crystal & system & theory & remark & binding energy (positive if bound) relative to interstitial H 5.8 Å into the amorphous Al$_{2}$O$_{3}$, Fermi level at the VBM of amorphous In$_{3}$GaZn$_{2}$O$_{8}$ [eV] & E$_{bind}$ (> 0 if bound) relative to interstitial H 5.8 Å into amorphous Al$_{2}$O$_{3}$, E$_{F}$ at CBM (a-In$_{3}$GaZn$_{2}$O$_{8}$) [eV] \\
\hline
missing O atom with H added, near the boundary of amorphous Al$_{2}$O$_{3}$ on amorphous In$_{3}$GaZn$_{2}$O$_{8}$ & 5.2 Å into the amorphous Al2O3 from interface 1 & r2SCAN & one site in one model; the defect moves or rebonds away from this site; a lower state of another sort isn't counted; a lower structure may be missing; the passivant doesn't stay bonded at the defect; includes a wider rearrangement of the stack; not checked against measurements & 0.56 & 0.56 \\